1. one B atom + pristine 1L-WS2 (1H phase, no substrate): rev-vdW-DF2 on r2SCAN+rVV10 geometries (remark: barely checked against measurements; a lower state that displaces an atom of the sheet isn't counted) binding energy (at its deepest site, against the free atom, positive if bound) 2.03 eV
2. untwisted (0°) bilayer of MgCl2 atop HfS2 with the bottom-to-top stacking sequence AbC BcA, stacking sequence read from the bottom up, capital letters denote anions, lattice-matched by strain: optB86b-vdW (remark: not checked against measurements) energy relative to AbC AbC stacking 8.64 meV per unit cell, interlayer spacing between the facing atomic planes 3.126 Å, electrostatic potential step (vacuum above minus below) 62.6 mV, interlayer shear mode of rigid layers 15.2 cm-1, interlayer breathing mode of rigid layers 38.1 cm-1
3. reaction Ir(MeCp)(cod)* → Ir(cyclo[C(CH2)CHCHCHCH])(cod)* + H* on Ir(211) precovered with 7.7 CO per nm², 1.82 nm² cell, cod: 1,5-cyclooctadiene: RPBE//rev-vdW-DF2 (remark: it binds differently on the clean surface) energy of the transition state less that on the clean surface, both relative to the gas 2.63 eV
4. anatase TiO2(001) hydroxylated to 4.7 terminal OH groups/nm², O atom (in C11H18OTi; bonded to C and Ti) of the adsorbed product of the step O-H* + O-Ti(C5Me5)(OMe)2* → (O)2Ti(C5Me5)(OMe)* + MeOH (earlier: Ti(C5Me5)(OMe)3 binds at O-H and loses OMe as MeOH), coverage = 0.78/nm2: r2SCAN ΔSCF on r2SCAN+rVV10 geometries (remark: not checked against measurements; the real surface's full reconstruction is left out; the product may have lower forms) core-level O 1s binding-energy shift (relative to O bonded to C and Ti in gaseous Ti(C5Me5)(OMe)3) 0.61 eV, initial-state part of the O 1s shift (relative to O bonded to C and Ti in gaseous Ti(C5Me5)(OMe)3) 1.85 eV, final-state (screening) part of the O 1s shift (relative to O bonded to C and Ti in gaseous Ti(C5Me5)(OMe)3) -1.24 eV
5. non-crystalline In-Ga oxide of metal composition In:Ga = 1:2, O atom (bonded to 3 Ga at 1.82 to 2.04 Å), quenched, defect-free, sample ID 3: DFT (r2SCAN) (remark: such values missed their lab check; a learned potential made the glass) quadrupole coupling C_Q of ¹⁷O 5.24 MHz, field-gradient asymmetry η 0.59
6. gaseous Sb(tBu)Cl2⁻, doublet, anion of: (tert-butyl)dichloroantimony: ωB97X-D3(BJ) Sb-C distance (center to ligand) 2.206 Å, Sb-Cl distance (center to ligand) 2.609 Å, smallest C-Sb-Cl angle 90 degrees, largest C-Sb-Cl angle 91 degrees, Cl-Sb-Cl angle 157 degrees
7. reactant adduct in the vapor-phase protolysis step Ta(CH3O)3(NH2)2 + NH3 → Ta(CH3O)2(NH2)3 + CH3OH, calculated as a singlet: ωB97X-D3(BJ) entropy at 298 K and 1 bar relative to the separated reactants -140.7 J/(mol K), total Hirshfeld charge on the first reactant's atoms -0.24 e
8. rock-salt MgO, substitutional scandium on the magnesium site complexed with substitutional gallium on the magnesium site (Sc_{Mg}–Ga_{Mg}), ground-state structure at each charge state q: DFT (r2SCAN) (remark: not checked against measurements) relaxation volume (charge 0) 14.7 Å³, slope of the formation energy with tensile biaxial strain in the (001) plane (charge 0, minimum over orientations) -213 meV/%, slope of the formation energy with tensile biaxial strain in the (001) plane (charge 0, maximum over orientations) -212 meV/%, slope of the formation energy with tensile strain under uniaxial stress along [110] (charge 0, minimum over orientations) -151 meV/%, slope of the formation energy with tensile strain under uniaxial stress along [110] (charge 0, maximum over orientations) -50 meV/%
9. VN/GaN/VN stack in short circuit ((0001)-oriented wurtzite film, N-terminated (111) electrodes), 8 cation layers thick, rock-salt VN strained to match the film, abrupt interfaces, single domain: r2SCAN+rVV10 (remark: not checked against measurements; an electrode reconstructed) out-of-plane polarization in the film's middle as a share of the bulk's 100 %
10. adsorbed CH2CH2OH on Rh(111) bearing 1.3 preadsorbed 1,1,1,5,5,5-hexafluoroacetylacetonate (hfac) groups per nm², 1.57 nm² cell, hfac: hexafluoroacetylacetonate: r2SCAN+rVV10//rev-vdW-DF2 (remark: the same calculation in rev-vdW-DF2 missed its lab check on clean surfaces; the slab's lower magnetic state isn't used) formation energy (against CH4(g), H2O(g) and H2(g)) 1.03 eV
11. amorphous InGaZnO4 with 6.9 × 10¹⁴ OH groups/cm², reaction O-SiH(NMe2)2* + H2O → O-SiH(NMe2)(OH)* + HNMe2 (co-reactant's ligand exchange; following O-H* + SiH(NMe2)3 → O-SiH(NMe2)2* + HNMe2; the grafted Si is bonded to one O of the surface), simulation cell of area 1.16 nm²: r2SCAN+rVV10 (remark: one patch of a glass that a learned potential made) zero-point correction to the activation barrier (from the adsorbed state) 0.05 eV, zero-point correction to the transition-state energy (relative to the separated reactants) 0.15 eV, zero-point correction to the adsorption energy before reaction 0.11 eV, zero-point correction to the reaction energy (from the separated reactants to the separated products) 0.07 eV
12. β-Si3N4(10-10) with a mixed termination of 4.5 NH2 nm⁻² and 4.5 NH nm⁻², etch step (*N)SiF3 + HF(g) → *NH + SiF4(g) (HF breaking the last Si-N back bond; once the site has reacted with 2 HF; the site also has a dative bond to *NH2), in-plane cell area of 1.32 nm²: HSE06-D3(BJ)//r2SCAN+rVV10 (remark: r2SCAN+rVV10 missed its lab check on barriers) activation barrier (from the adsorbed state) 1.21 eV, transition-state energy (relative to the separated reactants) 0.45 eV, reverse barrier (from the adsorbed products) 1.75 eV
13. TaN (P-62m), substitutional zinc on the tantalum site (Zn_{Ta}), lowest-energy inequivalent site: RPBE on r2SCAN geometries (remark: not checked against measurements; may not be converged with the cell's size) solution energy (against bulk Zn and bulk Ta) 2.91 eV
14. V_O + NH complex near the a-HfO2/a-In2O3 interface, depth in a-HfO2 = 5.4 Å, relative to interface 1: hybrid DFT (HSE06) (remark: one site in one model; a nearby site is lower; a lower state of another sort isn't counted; a lower structure may be missing; the passivant doesn't stay bonded at the defect; includes a wider rearrangement of the stack; an unsure charge correction; its depth differs with its charge; not checked against measurements) passivation reaction energy (negative if exothermic) exchanging atoms with N2 molecules and H2 molecules (Fermi level at mid-gap of amorphous In2O3) -1.34 eV, passivation reaction energy (negative if exothermic) from NH3, releasing H2 (Fermi level at mid-gap of amorphous In2O3) -0.22 eV
15. non-crystalline In-Ga oxide of metal composition In:Ga = 1:5, O atom (bonded to 3 Ga; 3.67 Å from the defect) at interstitial H (charge -1; as a hydroxyl; nearest metals Ga at 2.6 Å, In at 2.7 Å, Ga at 2.8 Å, Ga at 2.9 Å and Ga at 3.2 Å): DFT (r2SCAN) (remark: such values missed their lab check; a learned potential made the glass; metals trap two of the electrons, and in HSE06 such forms are almost never as stable as charge +1; includes a lasting rearrangement of the glass) quadrupole coupling C_Q of ¹⁷O 4.32 MHz, field-gradient asymmetry η 0.24
16. breaking of the Si-O bond in a cluster model of SiO2, Si(OSiH3)F2-OSiH3, by H3PO4 with H3O⁺ participation in the aqueous phase, with 3 extra water molecules treated explicitly, 1 mol L⁻¹ preassembled etchant, via an associative pathway: ωB97M-V/SMD//B3LYP-D4 (remark: this method missed its lab check; in ωB97M-V/SMD it lies below a neighboring minimum, so is no barrier from that side) Gibbs energy of the second transition state relative to the separated reactants (H transfer, 25 °C) 55.5 kJ/mol
17. clean GaP(110), etch step *PH + HF(g) → F (on 1 Ga) + *PH-H (HF splitting its H-F bond; once the site has reacted with 1 HF), cell area 1.25 nm²: r2SCAN+rVV10 (remark: not checked against measurements) adsorption energy before reaction (negative if bound) -1.07 eV, reaction energy (from the separated reactants to the product) -0.04 eV
18. Mo(N(CH3)2)4 → SiH3Cl thermal ALD cycle for MoSi2 on Si-terminated tetragonal MoSi2(112), doses: 10 Pa for 2 s then 100 Pa for 10 s, with 5 s purges: a mean-field microkinetic model on optB88-vdW//rev-vdW-DF2 (worse than guessing on published processes) (remark: this model missed its lab check; growth from the precursor alone may be false; the model has no sink for the precursor's carbon, so any that stays limits growth; unlimited, CVD-like growth from an endless supply of gas, off the film's composition, with solid Si3N4 favoured) net Mo growth per cycle (300 °C) 100 atoms/nm²
19. aqueous conversion of [Co(C6H12NO4)(H2O)2]⁺ (distorted octahedral, quartet, ligand bound by 2 alcohol OH, 1 amine N and 1 carboxyl O, protonated at coordinated alcohol O ×2) to [Co(C6H12NO4)(H2O)3]⁺ (octahedral, quartet, ligand bound by 1 alcohol OH, 1 amine N and 1 carboxyl O, protonated at alcohol O and coordinated alcohol O), balanced by liquid water; ligand, in any protonation state: bicinate: ωB97M-V/SMD//B3LYP-D4 with no outer waters (remark: not checked against measurements) standard Gibbs energy change at 25 °C 21.9 kJ/mol
20. atomic F adsorbed on Si-terminated MnP-type RhSi(011) (axes b < a < c) precovered with 15.2 Si per nm², A = 1.58 nm²: rev-vdW-DF2 shortest bond from adsorbate F to surface Si 1.63 Å
21. the aqueous conversion of [Ge(C7H5O3)(OH)3(H2O)] (trigonal bipyramidal, singlet, ligand bound by 1 carboxyl O, protonated at phenolic O) to [Ge(C7H5O3)(OH)3] (tetrahedral, singlet, ligand bound by 1 carboxyl O, protonated at phenolic O), balanced by liquid water; ligand, in any protonation state: salicylate: ωB97M-V/SMD//B3LYP-D4 with 12 explicit outer waters and a learned potential's vibrations (remark: not checked against measurements; unsure by about 10 kJ/mol) standard Gibbs energy change at 25 °C 8.0 kJ/mol
22. one additional He atom incorporated in an amorphous Ti35Si22N43 matrix, ensemble average over cells, no zero-point contribution: DFT (r2SCAN) (remark: not checked against measurements; the glass itself settled at a site, which makes this unsure; a most stable site has a host atom moved to another place, and a lower one may have been missed; a lowest site has an imaginary mode, so a lower one may exist; for H in metallic glasses such barriers are mostly above the measured ones; a learned potential made the glass) activation energy of diffusion 2.35 eV
23. alpha-Al2O3, substitutional platinum on the aluminum site (Pt_{Al}), charge -1, spin 1, about C3 symmetry, nucleus: O with 4 Al at 1.81 to 2.01 Å, 4.23 Å from the atom with the most spin, mean of 3 alike: DD-PBE0 on HSE06 geometries isotropic ¹⁷O hyperfine coupling a -2.27 MHz, axial ¹⁷O hyperfine coupling b (A∥ = a + 2b) -0.42 MHz, net spin on the atom (in its Voronoi cell) 0.004 electrons
24. diamond (C), zinc interstitial (Zn_{i}): hybrid DFT (HSE06) (remark: a lower state may be missing; the host's gap may be too narrow; this method missed its lab check) transition level above valence band (+2/0) 1.46 eV, transition level below conduction band (+2/0) 3.83 eV
25. the aqueous cleavage of the Ge-N bond of Ge(OH)3-NHGeH3 (a cluster model of germanium oxynitride) by H2O2 (keeping its O-O bond), 3 further explicit waters, etchant at 1 mol/L, an alternative to the lowest path found, associative path: LC-ωPBE-D3(BJ)/SMD//B3LYP-D4 (remark: this method missed its lab check) Gibbs energy barrier at 25 °C (largest rise from the reactants or any minimum reached first) 68.1 kJ/mol
26. wurtzite AlN (P6_3mc), substitutional tin on the aluminum site (Sn_{Al}), charge 0, spin 1/2, about Cs symmetry, nucleus: Al with 4 N at 1.89 to 1.90 Å, 5.24 Å from the atom with the most spin, mean of 2 alike: hybrid DFT (HSE06) (remark: this charge is never the stable one; the isotropic part lacks core polarization) isotropic ²⁷Al hyperfine coupling a 10.7 MHz, axial ²⁷Al hyperfine coupling b (A∥ = a + 2b) 0.47 MHz
27. protonolysis channel of the gas-phase InF3 + CH3C(O)OH reaction leading to In(CH3C(O)O)F2 + HF: r2SCAN-D4//ωB97X-D3(BJ) (remark: the same calculation in ωB97M-V missed its lab check on activation energies; the saddle lies below the separated products) activation enthalpy at 298 K (from separated reactants, singlet path) -104.0 kJ/mol
28. sphalerite-type Al0.67Sc0.33N with 4.17% Zn occupancy of the cation sites and 4.17% O occupancy of the anion sites, cell and ions relaxed to zero stress, single Al30Sc16Zn2N46O2 SQS cell: DFT (r2SCAN) (remark: not checked against measurements) energy relative to the wurtzite phase 102.8 meV per formula unit
29. bulk SiGe (F-43m) in which 1.56% of the germanium sites are occupied by selenium (impurity density 3.7×10²⁰ cm⁻³), long-range-ordered alloy, regularly spaced neutral dopants, constrained to the pristine r2SCAN cell, no SO coupling: LAK on r2SCAN geometries (remark: not checked against measurements; its carriers are neither clearly free nor bound) computed mean energy of the impurity band in the gap (above the valence band edge) 0.95 eV, computed bottom of the impurity band in the gap (above the valence band edge) 0.61 eV, computed top of the impurity band in the gap (above the valence band edge) 1.05 eV, filling of the impurity band in the gap 97 %, share on Se of the impurity band in the gap 14 %, share on Se's neighbors of the impurity band in the gap 37 %
30. amorphous indium gallium zinc oxide with an atomic ratio of In:Ga:Zn = 2:3:1, O atom (neighbours Ga at 1.85 Å (which has 4 O), In at 2.10 Å (6 O), In at 2.12 Å (5 O)), quenched, defect-free, sample ID 4, 1 eV broadening applied, energy calibrant: measured ZnO peak: r2SCAN with a full core hole (remark: not checked against measurements; a learned potential made the glass) peak cross-section of the O K-edge absorption (1st of 4 peaks) 0.77 Mb, peak cross-section of the O K-edge absorption (2nd of 4 peaks) 0.69 Mb, peak cross-section of the O K-edge absorption (3rd of 4 peaks) 0.93 Mb, peak cross-section of the O K-edge absorption (4th of 4 peaks) 0.35 Mb
31. non-crystalline In-Ga oxide of metal composition In:Ga = 2:1, O atom (bonded to 1 In and 2 Ga; 2.73 Å from the defect) at an O vacancy holding two H (charge +2; as one H on metal and a hydroxyl; the missing O was bonded to 1 In and 2 Ga; nearest metals Ga at 1.8 Å, Ga at 2.0 Å, In at 2.6 Å, In at 3.3 Å and In at 3.3 Å): DFT (r2SCAN) (remark: such values missed their lab check; a learned potential made the glass; includes a lasting rearrangement of the glass) quadrupole coupling C_Q of ¹⁷O 5.39 MHz, field-gradient asymmetry η 0.38
32. monoclinic ZrO2, substitutional niobium on the zirconium site complexed with substitutional germanium on the zirconium site (Nb_{Zr}–Ge_{Zr}), charge -1, atom: Ge with 3 O at 1.94 to 2.03 Å, part of the defect: r2SCAN ΔSCF (remark: such values missed their lab check) core-level Ge 2p binding-energy shift (relative to Ge on Zr's site at charge 0) -2.02 eV, initial-state part of the Ge 2p shift (relative to Ge on Zr's site at charge 0) -2.00 eV, final-state (screening) part of the Ge 2p shift (relative to Ge on Zr's site at charge 0) -0.02 eV